Computed values

* Al3Ti (I4/mmm), bismuth diffusion via vacancies, occupying the Al lattice site, associated with a missing Al atom: r²SCAN (remark: not checked against measurements; an upper bound; activation energies built on it missed their lab check) migration barrier (within the (001) plane) 1.13 eV, upper bound on the migration barrier (in all three dimensions) 1.85 eV, top of the highest hop in which the guest moves (above the lowest guest-vacancy pair) 0.65 eV
* zincite (OZn), defect pair of an interstitial hydrogen atom and a zinc vacancy, total magnetic moment 1 μB for q = 0 and 0 μB for q = -1: HISS (remark: such barriers missed their lab check, and real ones can be far lower) classical capture barrier from the configuration-coordinate curves (electron capture at charge 0) 0.28 eV, Marcus capture barrier (electron capture at charge 0) 0.39 eV, Marcus capture barrier (hole capture at charge -1) 0.01 eV
* gas-phase reaction Ta(OH)I4 + H2O → Ta(OH)2I3 + HI: ωB97X-D3(BJ) activation entropy at 298 K and 1 bar (from separated reactants, singlet path) -158.5 J/(mol K), zero-point contribution to the activation enthalpy (from separated reactants, singlet path) -6.6 kJ/mol
* reaction Ru(tmm)(CO)3(g) + 13/3 O2(g) → Ru(s) + 4 CO2(g) + 3 CO(g) + 7/3 H2(g) + 2/3 H2O(g), tmm: trimethylenemethane: ωB97M(2) with measured sublimation enthalpies (remark: the same calculation in ωB97M-V missed its lab check) reaction enthalpy at 298 K -16.64 eV
* Sb monomer at an A step (square microfacet) on Au(111): transition-state theory on r²SCAN+rVV10 (remark: this method missed its lab check on barriers; the prefactor is assumed, and may be tenfold off) rate per path of descending the step by exchange (25 °C) 1e+10 s⁻¹, rate per path of descending the step by exchange (100 °C) 3.2e+10 s⁻¹, rate per path of descending the step by exchange (250 °C) 1.1e+11 s⁻¹
* 3C-CSi (F-43m), defect pair of a boron dopant on a silicon site and a boron dopant on a silicon site, 3C polytype, charge 0, Cs symmetry, local vibrational mode: the highest of 4, mainly a stretch of C-B: r²SCAN (remark: may lie within the host's longitudinal optical band) share of the mode's kinetic energy (on the defect's B with the shorter distance to its nearest C) 0.44, share of the mode's kinetic energy (on a C 1.60 Å from the defect's B) 0.41, share of the mode's kinetic energy (on a C 1.71 Å from the defect's B, the higher in share of 2 such) 0.03, share of the mode's kinetic energy (on a C 1.71 Å from the defect's B, the lower in share of 2 such) 0.02, angle of the motion from a ⟨111⟩ direction (for the defect's B with the shorter distance to its nearest C) 24 degrees
* amorphous In-Zn oxide (In:Zn = 1:3), O atom (bonded to 3 In and 1 Zn; 3.85 Å from the defect) at interstitial H (charge +1; as a hydroxyl; nearest metals Zn at 2.4 Å, In at 2.5 Å, Zn at 2.5 Å, In at 2.6 Å and Zn at 3.0 Å): LAK on r²SCAN geometries (remark: such values missed their lab check; a learned potential made the glass; the sign means little, as η is near 1) quadrupole coupling C_Q of ¹⁷O 1.75 MHz
* baddeleyite (O2Zr), osmium dopant on a zirconium site, charge -3, spin 1/2, about C1 symmetry, nucleus: Zr with 7 O at 2.06 to 2.22 Å, 3.55 Å from the atom with the most spin: HSE (remark: hardly checked against measurements for such a metal; this charge is never the stable one; the isotropic part is numerically unsure by about 3 MHz; the isotropic part lacks core polarization) isotropic ⁹¹Zr hyperfine coupling a -5.30 MHz